monoclinic SrPt2InGe (space group P21/m, monoclinic) | r²SCAN | unscreened Drude plasma frequency ħω_p: 4.54 eV | lowest of the three principal unscreened plasma energies: 4.01 eV | lowest volume plasmon energy Ep: 12.80 eV | LSPR quality factor −ε′/ε″ (λ = 633 nm): 0.46 | solar absorptance αs (opaque): 37 % | VLT (10 nm film): 32 %
orthorhombic Ti3SiN (space group Cmcm, orthorhombic) | r²SCAN | E_f: -1.29 eV per atom
orthorhombic YB (space group Cmcm, orthorhombic) | r2SCAN+rVV10 | interband part of Im ε(ω) at a photon energy of 3 eV: 6.0 | interband part of Im ε(ω) at a photon energy of 5 eV: 5.2
monoclinic BiMnCl6 (space group C2, monoclinic) | r2SCAN+U+rVV10 | CBM effective mass: 3.60 mₑ
monoclinic Hf4SnSb7 (space group Pm, monoclinic) | r²SCAN | ħω_p: 2.40 eV | root mean square (RMS) electron velocity on the Fermi surface: 4.39 ×10⁵ m/s | figure of merit ρ0λ: 40.0 ×10⁻¹⁶ Ω m² | lowest plasma frequency ωp: 0.98 eV | Drude plasma energy (maximum over directions): 3.17 eV | product of resistivity and electron mean free path along the most favourable axis: 24.3 ×10⁻¹⁶ Ω m²
tetragonal Mg2Pd8As (space group P4/mmm, tetragonal) | r²SCAN (remark: metallic, and in good metals electrons carry most of the heat) | B/G: 2.94 | longitudinal speed of sound: 4.75 km/s | S-wave velocity VS: 2.30 km/s | average sound velocity: 2.58 km/s | Debye temperature TD: 308 K | minimum lattice thermal conductivity: 0.83 W/m·K
orthorhombic LaPdAu2 (space group Cmcm, orthorhombic) | r²SCAN | magnitude of the Pd quadrupole coupling constant: 179 MHz | frequency of the uppermost Pd NQR line: 52.1 MHz
orthorhombic Na2Cu(OH)4 (space group Pna21, orthorhombic) | r2SCAN+U | Cu local moment: 0.70 μB
cubic Ca3Pd4Ga4 (space group I-43m, cubic) | r²SCAN | interband part of Im ε(ω) at a photon energy of 3 eV: 7.6 | interband part of Im ε(ω) at a photon energy of 5 eV: 5.1
monoclinic SrP2 (space group P21/m, monoclinic) | r²SCAN | mean atomic volume: 23.1 Å³ per atom
orthorhombic Ni4Pd (space group Immm, orthorhombic) | r²SCAN | first-neighbor distance r(Ni–Ni): 2.41 Å | first-neighbor distance r(Pd–Pd): 2.57 Å
C17H13ClFNO3 (space group P-1) | r2SCAN+rVV10 | hole effective mass at 18 degrees from the crystallographic a direction: 6.2 mₑ | hole effective mass at 18° from [011]: 17 mₑ
monoclinic K3Np2PuTe6 (space group C2/m, monoclinic) | r2SCAN+rVV10 | volume magnetization μ0M: 0.34 T
monoclinic BaCrF6 (space group C2/m, monoclinic) | r2SCAN+U | average atomic basin volume of barium from Bader analysis: 22.8 Å3 | average atomic basin volume of chromium from Bader analysis: 6.3 Å3 | average atomic basin volume of fluorine from Bader analysis: 13.7 Å3
triclinic C26H20B2Br2N4O4 (space group P-1, triclinic) | r2SCAN+rVV10 shifted to the HSE06 gap | long-wavelength refractive index: 1.96 | electronic dielectric constant: 3.84 | refractive index at 589 nm: 2.20 | long-wavelength birefringence: 0.695 | optical birefringence at 589 nm: 1.096 | absorption threshold for vertical transitions at α = 1 μm⁻¹: 1.90 eV
orthorhombic Co4RhIr (space group Immm, orthorhombic) | r²SCAN | Vzz(Co): 4.09 ×10²¹ V/m² | asymmetry parameter η of the Co EFG tensor: 0.00 | magnitude of the Co quadrupole coupling constant: 41.6 MHz | frequency of the uppermost Co NQR line: 8.91 MHz | Vzz(Rh): -2.76 ×10²¹ V/m² | asymmetry parameter η of the Rh EFG tensor: 0.00
Ta2V4Co3C3 (space group C2/c) | r²SCAN | number of electrons in occupied 2p states per C atom: 3.3 | carbon 2p band centre (filled states only, Fermi level at zero): -4.79 eV
tetragonal LaSc2Rh (space group P4/mmm, tetragonal) | r²SCAN | number of electrons in occupied 4d states per Rh atom: 8.4 | rhodium 4d band centre (filled states only, Fermi level at zero): -3.00 eV
tetragonal NiCu (space group I41/amd, tetragonal) | r²SCAN (remark: metallic, and in good metals electrons carry most of the heat) | Wiedemann–Franz electronic thermal conductivity at 300 K: 110 W/m·K | B/G: 2.56 | longitudinal speed of sound: 5.55 km/s | S-wave velocity VS: 2.82 km/s | average sound velocity: 3.16 km/s | Debye temperature TD: 423 K | minimum lattice thermal conductivity: 1.3 W/m·K
tetragonal MgPtIn5 (space group P4/mmm, tetragonal) | r²SCAN | real part of the dielectric function at 633 nm: -30 | imaginary permittivity ε″ at 633 nm: 23
BaTiPoO6 (space group P-31c) | r2SCAN+SOC | valence-band spin-splitting energy: 0.00 meV | α (VB spin splitting): 0.00 eV Å | conduction band spin-splitting energy: 0.00 meV | coefficient α of the linear-in-k spin splitting in the conduction band: 0.00 eV Å
tetragonal HfTiPd2Cu2In2 (space group P-4m2, tetragonal) | r²SCAN | elastic shear modulus: 40.8 GPa | elastic modulus: 112 GPa | Poisson's ratio ν: 0.37 | ρ: 10.2 g/cm^3 | inverse volume compressibility: 147 GPa | universal elastic anisotropy index: 4.1
Ba3CeInS6 (space group R-3c) | r2SCAN+rVV10 | mean Bader charge on barium atoms: 1.49 e | mean Bader charge on cerium atoms: 1.85 e | mean Bader charge on indium atoms: 1.38 e | mean Bader charge on sulfur atoms: -1.28 e
hexagonal RbAgSe (space group P63/mmc, hexagonal) | r2SCAN+rVV10 | pressure derivative of the band gap: 63.8 meV/GPa | theoretical volume deformation potential of the band gap aV: -1.88 eV | theoretical V(∂Eg^dir/∂V): -1.88 eV | inverse volume compressibility: 29.5 GPa